First-principles data

effective-mass theory with HSE06 parameters and dopant level gives magnesium-doped GaP with a dopant concentration of 1×10¹³ cm⁻³ under an applied strain of +0.44% a binding energy E_b of 45.2 meV.

effective-mass theory with HSE06 parameters and dopant level predicts that GaAs with 1.8×10¹⁴ cm⁻³ Si at +0.3% strain has a binding energy E_b of 26.4 meV and a root-mean-square radius √⟨r²⟩ of 3.72 nm.

VASP (r2SCAN) gives Si with 4×10¹⁴ cm⁻³ Ga at +0.32% strain a binding energy E_b of 43.2 meV and a root-mean-square radius √⟨r²⟩ of 2.53 nm.

VASP (PBEsol) gives cadmium-doped InP (dopant concentration 8×10¹⁶/cm³, strain +0.1%) a binding energy E_b of 43.1 meV, a root-mean-square radius √⟨r²⟩ of 2.67 nm and an impurity freeze-out temperature of 143 K.

VASP (PBEsol) gives InP:Zn ([Zn] = 1.5×10¹⁴ cm⁻³, ε = +0.6%) a binding energy E_b of 33.1 meV, a root-mean-square radius √⟨r²⟩ of 3.03 nm and an impurity freeze-out temperature of 53.4 K.

VASP (PBEsol) predicts that boron-doped silicon (1×10¹⁷ cm⁻³) strained by +0.165% has a binding energy E_b of 38.0 meV, a root-mean-square radius √⟨r²⟩ of 2.90 nm and an impurity freeze-out temperature of 145 K.

VASP (r2SCAN) gives Ge-doped GaAs (1×10¹⁵ cm⁻³) under +0.4% strain a binding energy E_b of 26.9 meV, a root-mean-square radius √⟨r²⟩ of 3.61 nm and an impurity freeze-out temperature of 58.8 K.

VASP (PBEsol) predicts that aluminum-doped silicon (1×10¹⁷ cm⁻³) strained by +0.6% has a binding energy E_b of 37.5 meV and a root-mean-square radius √⟨r²⟩ of 2.79 nm.

VASP (r2SCAN) gives zinc-doped GaAs with a dopant concentration of 2×10¹³ cm⁻³ under an applied strain of +0.55% a binding energy E_b of 21.5 meV, a root-mean-square radius √⟨r²⟩ of 4.36 nm and an impurity freeze-out temperature of 31.4 K.